First-principles data

RPBE//r2SCAN+rVV10 gives the etch step *MoF2 + *F → MoF3(g) (the Mo is an adatom, and takes F from the terrace) on Mo(110) with 3.6 F/nm² on the terrace (1.12 nm² surface cell) (remark: not checked against measurements; the open-shell product is less sure) a ΔE_rxn including desorption of the products of 3.38 eV.
HSE06-D3(BJ)//r2SCAN+rVV10 predicts that the reaction Ru(dmbd)(CO)3 → Ru(dmbd)(CO)2* + CO (Ru(dmbd)(CO)3 = tricarbonyl(2,3-dimethylbutadiene)ruthenium) on H-passivated Si(100)-2×1 with each dimer atom bonded to one H (1.18 nm² supercell) (remark: not checked against measurements) has a reaction energy from the separated reactants to the adsorbed products of 0.02 eV, an E(separated products) − E(separated reactants) of 0.24 eV and a desorption energy E_des of the gas-phase product of 0.22 eV.